Calculated properties

With LAK on r2SCAN geometries, we obtain for an O atom (bonded to 3 In at 2.00 to 2.10 Å) in a-InGaZnO$_{4}$ model prepared by cooling at 270 K/ps (quenched, defect-free, sample ID 3) (remark: such values missed their lab check; a learned potential made the glass) a quadrupole coupling C_Q of ¹⁷O of 5.69 MHz. Calculations on HF-modified hydroxylated α-cristobalite SiO$_{2}$(101), starting from 4.9 single silanols per nm² and adsorbing 3.7 HF per nm² (lateral cell area of 1.63 nm²) with rev-vdW-DF2//r2SCAN+rVV10 yield a shift of the vacuum level from the unmodified surface (against the potential deep in the slab) of 0.55 eV. Calculations on the 180° domain boundary on (10$\bar{1}$0) in wurtzite Al$_{0.926}$Mg$_{0.037}$Hf$_{0.037}$N (inversion domain boundary of zigzag IDB* type, one randomly generated alloy arrangement with 216 sites) with LDA on r2SCAN+rVV10 geometries (remark: not checked against measurements) yield a wall energy of 238 mJ/m² and a mean barrier for the wall to move one step, held flat of 465 mJ/m². Calculations on the reaction Si3H8(g) → Si2H5* + SiH3* (dissociative adsorption) at the two atoms of the upper terrace's last dimer (bare Si and bare Si) on otherwise H-terminated Si(001)-(2×1) with rebonded SB steps (4.73 nm² slab cell) with rev-vdW-DF2//r2SCAN+rVV10 (remark: not checked against measurements) yield an adsorption energy before reaction (negative if bound) of -0.52 eV and a reaction energy (from the separated reactants to the product) of -2.47 eV. With r2SCAN with HSE06 band edges, we obtain for Hf-site Mo (MoHf) in baddeleyite-type hafnium(IV) oxide (chemical potentials referenced to the elemental phases) (remark: not checked against measurements) a formation energy with Fermi level in mid gap of 5.81 eV and a most stable charge with Fermi level in mid gap of 0.00 e. Calculations on Al(CH$_{3}$)Cl* dissociation into AlCl* and CH$_{3}$* on W(110) with harmonic transition-state theory on r2SCAN+rVV10//rev-vdW-DF2 (remark: the same calculation in rev-vdW-DF2 missed its lab check on barriers; the barrier may be far too high, as the path may not begin at the reactant's lowest pose) yield a log10 of the backward rate constant in s⁻¹ (300 °C, per site at unit coverages) of 4.1. With r2SCAN+rVV10//rev-vdW-DF2, we obtain for CH$_{3}$C(CH$_{3}$)C(CH$_{3}$)CH$_{3}$ on Ru(10$\bar{1}$1) (remark: the same calculation in rev-vdW-DF2 missed its lab check) an adsorption energy (negative if bound) of -1.83 eV and a formation energy (against CH4(g) and H2(g)) of 3.22 eV. With rev-vdW-DF2, we obtain for the loss of one H atom from adsorbed BH$_{3}$ to the Mo(110) surface, leaving BH$_{2}$* and H*, at a fluorine precoverage of 7.1 atoms per nm² (simulation cell of 1.12 nm² in the surface plane) (remark: the layer rearranges into a higher form than its reference, and a lower one may exist) a B-H distance in the transition state (breaking bond) of 1.78 Å, a magnitude of the transition state's imaginary frequency (rigid slab) of 632 cm-1, a net Bader charge on the adsorbate in the transition state of -0.83 e and a zero-point correction to the forward barrier of -0.09 eV.